compound & case & functional & remark & increase in s-electron count within the atomic sphere relative to the same atom without the defect \\
\hline
a-InGaZnO (In:Ga:Zn = 2:1:1) & In atom (with a share of the trapped electrons; neighbours O at 2.11, 2.12, 2.13 and 2.18 Å; nearest metal Zn at 2.83 Å; 2.09 Å from the defect) at an O vacancy (charge 0; the missing O was bonded to 3 In and 1 Zn; nearest metals Zn at 1.5 Å, In at 2.1 Å, In at 2.1 Å, In at 2.6 Å and In at 3.5 Å) & r²SCAN & a learned potential made the glass; it may ionize in a larger cell & 0.08 \\